With r2SCAN+rVV10, we obtain for the ligand transfer F* + Hacac → acac* + HF, which hands acac to a top Si atom (originally bonded to 3 N and 1 F) on β-Si3N4(0001) with 6.0 F and 6.0 NH per nm² (1.50 nm² cell) (remark: this method missed its lab check on barriers) a ΔE‡ relative to the adsorbed state of 2.02 eV, an E_TS relative to the separated reactants of 1.46 eV, a transition-state energy relative to the adsorbed products of 1.16 eV and an overall activation energy with desorption included, taken as the largest climb from any state to a later one of 2.02 eV.

Calculations on a complex of an oxygen substitutional on nitrogen and a boron monovacancy (O_N–V_B) in h-BN (at the measured lattice, charge 0, C2v symmetry, atom: the defect's O, with 2 B as neighbours) with r2SCAN yield a highest local vibrational mode (LVM) frequency with only this atom allowed to move of 931 cm⁻¹, a second-highest vibrational wavenumber from the single-atom partial Hessian (all other atoms frozen) of 670 cm⁻¹ and a single-atom vibrational frequency in the softest direction with all other atoms frozen of 296 cm⁻¹.

With r2SCAN on r2SCAN+rVV10 geometries, we obtain for a C atom (bonded to 3 H and Si; one of 3 alike) of intact adsorbed SiMe3Cl on am-HfO₂ with a surface F concentration of 6.7 at./nm² (areal coverage of 0.84 per square nanometer) (remark: one small patch, and a learned potential made the glass; the surface is metastable, as it has a lower form) an atoms-in-molecules (AIM) charge on C in the ground state of -0.70 e, an atoms-in-molecules (AIM) charge on C with the core vacancy present and its charge counted of -1.40 e, a gain in QTAIM electron population of the adsorbate due to the core hole (exaggerates the charge transfer) of 0.06 and a full span of initial-state C 1s XPS shifts within the set of like atoms (highest − lowest) of 0.46 eV.

With r2SCAN, we obtain for an In atom (bonded to 6 O; 3.76 Å from the defect) at an O vacancy holding one H (charge +1; as H on metal; the missing O was bonded to 3 Ga; nearest metals Ga at 1.9 Å, Ga at 2.1 Å, Ga at 2.4 Å, Ga at 3.4 Å and Ga at 3.6 Å) in amorphous In-Ga mixed oxide with a molar In-to-Ga ratio of 1:5 (remark: such values missed their lab check, which had only other elements; a learned potential made the glass; includes a lasting rearrangement of the glass) a ¹¹⁵In C_Q of -133 MHz and an EFG asymmetry parameter η of 0.18.

Calculations on the reaction NbI5* → NbI4* + I* on Si-terminated NbSi2(10-12) precovered with 5.2 I per nm² (1.53 nm² cell) with harmonic transition-state theory on optB88-vdW//rev-vdW-DF2 (remark: the same calculation in rev-vdW-DF2 missed its lab check on clean surfaces' barriers; any barrier to entering the layer is left out; only an estimate, as no saddle converged; may be too fast, as any rise to the separated fragments isn't counted) yield a log10 of the unblocked reaction probability per gas-surface encounter at 300 °C (no blocking by the layer) of 0.0.

With HSE06 on r2SCAN geometries, we obtain for a Ga atom (bonded to 4 O; 3.93 Å from the defect) at interstitial H (charge -1; as H on metal; nearest metals Zn at 1.6 Å, Ga at 1.8 Å, Ga at 2.7 Å, Ga at 2.8 Å and Ga at 2.8 Å) in amorphous Ga-Zn mixed oxide with a molar Ga-to-Zn ratio of 5:1 (remark: such values missed their lab check; a learned potential made the glass; usually not the lowest form at this charge) a ⁷¹Ga quadrupole coupling C_Q (eQV_zz/h) of -23.9 MHz.

Calculations on the reaction Zr(NMe2)4 → Zr(NMe2)3* + NMe2* (dissociative adsorption) on bare monoclinic ZrO2(-111) (1.33 nm² cell) with r2SCAN+rVV10 (remark: other bonds change too; charges from the smooth valence density) yield a Σq_Bader over the gas-derived atoms, products adsorbed of 0.14 e.

Calculations on Si randomly substituted for Al in Al₃Sc (space group Pm3̄m) (4% of Al sites, equivalent to 2.9 per 100 total lattice sites) with PBEsol yield a minimum Si–Si nearest-neighbor distance of 3.02 angstrom, a d_min(Si–Sc) of 2.78 angstrom, a d_min(Si–Al) of 2.81 angstrom, a minimum Sc–Sc nearest-neighbor distance of 3.85 angstrom, a d_min(Sc–Al) of 2.81 angstrom and a minimum Al–Al nearest-neighbor distance of 2.83 angstrom.

With r2SCAN ΔSCF, we obtain for a Zn atom (with a share of the trapped electrons; neighbours O at 1.97, 2.06 and 2.10 Å; nearest metal Ga at 2.45 Å; 2.72 Å from the defect) at interstitial H (charge -1; as a hydroxyl; nearest metals Zn at 2.6 Å, Zn at 2.7 Å, In at 3.0 Å, Ga at 3.5 Å and In at 3.8 Å) in amorphous InGaZnO4 of low density (4.75 g/cm³) (remark: not checked against measurements; a learned potential made the glass; the structure isn't a minimum in HSE06; metals trap two of the electrons, and in HSE06 such forms are almost never as stable as charge +1; includes a lasting rearrangement of the glass; without the cell's charged background, about 0.2 eV higher per unit of positive charge) a core-electron binding energy shift ΔCEBE of Zn 2p from the Zn mean in the defect-free film of -0.04 eV.

With HSE06 on r2SCAN geometries, we obtain for an O atom (neighbours Ga at 1.82 Å (which has 5 O), Ga at 1.92 Å (5 O), Ga at 1.98 Å (5 O); 2.2 Å from the defect) at an O vacancy (charge 0; the missing O was bonded to 3 Ga; nearest metals Ga at 1.4 Å, Ga at 1.5 Å, Ga at 2.8 Å, Ga at 3.2 Å and Ga at 3.3 Å) in non-crystalline Ga₂O₃ (remark: such values missed their lab check; a learned potential made the glass; the sign means little, as η is near 1) a ¹⁷O quadrupole coupling constant (C_Q) of 2.67 MHz and an EFG asymmetry parameter η of 0.94.

With RPBE on r2SCAN geometries, we obtain for vacancy-mediated migration of manganese in MoSi₂ (space group I4/mmm) (substituting for Mo, as a complex with a vacant Mo site) a transition-state manganese magnetic moment of 0 Bohr magnetons.

With ωB97M-V/SMD//B3LYP-D4 with no outer waters, we obtain for the aqueous conversion of [Cd(H3SiO4)(OH)(H2O)4] (distorted octahedral, singlet, ligand bound by 1 O, protonated at O ×3) to [Cd(H3SiO4)(OH)(H2O)2] (tetrahedral, singlet, ligand bound by 1 O, protonated at O ×3) (balanced by liquid water; ligand, in any protonation state: silicate) (remark: not checked against measurements) a standard Gibbs energy difference (products − reactants) at 25 °C of -5.2 kJ/mol.

Calculations on the aqueous cleavage of the Si-Si bond of SiF3-SiH2PH2 (a cluster model of phosphorus-doped silicon) by water (+3 explicit H2O, pure H2O, associative) with r2SCAN-D4/SMD//B3LYP-D4 (remark: this method missed its lab check; the change with temperature is unreliable) yield a per-bond log10 TST rate (rate in s⁻¹) in water alone at T = 80 °C of -0.6 and a per-bond log10 TST rate (rate in s⁻¹) in water alone at T = 160 °C of 0.4.

Calculations on a Ga atom (bonded to 5 O; 3.75 Å from the defect) at interstitial H (charge -1; as H on metal; nearest metals Zn at 1.6 Å, Ga at 1.8 Å, In at 3.1 Å, In at 3.3 Å and In at 3.3 Å) in amorphous InGaZnO_x (In/Ga/Zn molar ratio 3/1/1) with r2SCAN (remark: not checked against measurements; a learned potential made the glass; usually not the lowest form at this charge; without the cell's charged background, about 0.2 eV higher per unit of positive charge; with the core hole its sign may differ) yield a Ga 1s binding energy shift in the initial-state approximation, relative to the Ga mean in the pristine film of -0.35 eV and an initial-state Ga 1s core-level shift (CLS) from the same atom's binding energy in the pristine structure of -0.10 eV.

Calculations on a surface Ru atom (bonded to H, 6 Al and 4 Ru; level with the adsorbate-free surface's top heavy atom) beside intact adsorbed dicobalt hexacarbonyl tert-butylacetylene on pristine RuAl (110) facet (areal coverage of 1.00 per square nanometer) with r2SCAN on r2SCAN+rVV10 geometries (remark: partly dissociated, with a bond stretched by over 18%; at best metastable, as a reacted form is lower) yield an atoms-in-molecules (AIM) charge on Ru in the ground state of -1.76 e and an atoms-in-molecules (AIM) charge on Ru with the core vacancy present and its charge counted of -1.59 e.

Calculations on a potassium substitutional on silicon (K_Si) in Pd₂Si (space group P6̄2m) (lowest of the nonequivalent sites, elemental-reference or zero-vacancy-energy bounds for the rich limits, equilibrium with other compounds disregarded) with optB86b-vdW on r2SCAN geometries (remark: not checked against measurements) yield a K impurity formation energy in the Pd-rich limit, referenced to bulk K of 1.52 eV and a K impurity formation energy in the Si-rich limit, referenced to bulk K of 3.54 eV.